Simulation summary

crystal	space group	case	functional	remark	formation energy E_f [eV]
cubic double perovskite Ba2NaO6Os	-	neutral H interstitial, 30-atom cell, from the pure elements	WC	doubtful: it includes the strain energy of another functional's geometry	-0.54
ordered In0.5Ga0.5Se	R3m, rhombohedral	neutral H interstitial, 28-atom cell, from the pure elements	PBE+D4	doubtful: it includes the strain energy of another functional's geometry	1.37
MoTi	Pm-3m	neutral Mo vacancy, 32-atom cell, Mo-rich	DFT-PBE	doubtful: it includes the strain energy of another functional's geometry	1.72
Ni4ZnZr	F-43m, cubic	neutral vacant Ni site, 24-atom cell, from the pure elements	MACE-MPA-0 (machine-learned potential)	-	1.54